Simulation summary

r2SCAN run on KRh2As2 [I4/mmm] finished: wavelength (dip in reflectance) = 740 nm, reflectance (dip in reflectance) = 31 %
r2SCAN run on Sr3Ag2O5 [Immm] finished: wavelength (dip in reflectance) = 460 nm, reflectance (dip in reflectance) = 12 %
r2SCAN+rVV10 run on PdGe2Te4 [R-3m] finished: wavelength (dip in reflectance) = 520 nm, reflectance (dip in reflectance) = 50 %
r2SCAN run on La2Pt2In [Cmmm] finished: wavelength (dip in reflectance) = 450 nm, reflectance (dip in reflectance) = 42 %
r2SCAN run on W2Pd3Pt4 [C2/m] finished: wavelength (dip in reflectance) = 660 nm, reflectance (dip in reflectance) = 59 %
r2SCAN run on FeCo2RhN [P4/mmm] finished: wavelength (dip in reflectance) = 630 nm, reflectance (dip in reflectance) = 50 %
r2SCAN run on CaNb2Al4 [I4/mmm] finished: wavelength (dip in reflectance) = 460 nm, reflectance (dip in reflectance) = 46 %
r2SCAN+rVV10 run on GaBi2 [P6/mmm] finished: wavelength (dip in reflectance) = 500 nm, reflectance (dip in reflectance) = 61 %
r2SCAN run on YMg6Ag4 [P-6m2] finished: wavelength (dip in reflectance) = 550 nm, reflectance (dip in reflectance) = 64 %
r2SCAN run on Y3CS2 [C2/m] finished: wavelength (dip in reflectance) = 740 nm, reflectance (dip in reflectance) = 8 %
r2SCAN run on Mg5CuAg4 [P4/mmm] finished: wavelength (dip in reflectance) = 660 nm, reflectance (dip in reflectance) = 67 %
r2SCAN run on Cu2GaS3 [Imm2] finished: wavelength (dip in reflectance) = 680 nm, reflectance (dip in reflectance) = 6 %
r2SCAN run on CeAl2 [Fd-3m] finished: wavelength (dip in reflectance) = 630 nm, reflectance (dip in reflectance) = 53 %
r2SCAN run on Mn3AuN [Pm-3m] finished: wavelength (dip in reflectance) = 490 nm, reflectance (dip in reflectance) = 41 %
r2SCAN run on BiScTaO6 [P42nm] finished: wavelength (dip in reflectance) = 460 nm, reflectance (dip in reflectance) = 14 %
r2SCAN run on La3RhIn3Si2 [P-62m] finished: wavelength (dip in reflectance) = 540 nm, reflectance (dip in reflectance) = 49 %
r2SCAN+rVV10 run on Mg3InBi [Cmcm] finished: wavelength (dip in reflectance) = 500 nm, reflectance (dip in reflectance) = 66 %
r2SCAN run on Cu3Ga [P63/mmc] finished: wavelength (dip in reflectance) = 500 nm, reflectance (dip in reflectance) = 40 %
r2SCAN run on Sr2Au3Zn5 [P-4m2] finished: wavelength (dip in reflectance) = 670 nm, reflectance (dip in reflectance) = 67 %
r2SCAN run on HfNiIrAl [F-43m] finished: wavelength (dip in reflectance) = 460 nm, reflectance (dip in reflectance) = 36 %
r2SCAN run on Tm5Mg24 [I-43m] finished: wavelength (dip in reflectance) = 510 nm, reflectance (dip in reflectance) = 68 %
r2SCAN run on IrSn2 [Fm-3m] finished: wavelength (dip in reflectance) = 450 nm, reflectance (dip in reflectance) = 39 %
r2SCAN+rVV10 run on La6Co2Rh [P-31m] finished: wavelength (dip in reflectance) = 600 nm, reflectance (dip in reflectance) = 50 %
r2SCAN run on Ir2In3 [Immm] finished: wavelength (dip in reflectance) = 450 nm, reflectance (dip in reflectance) = 34 %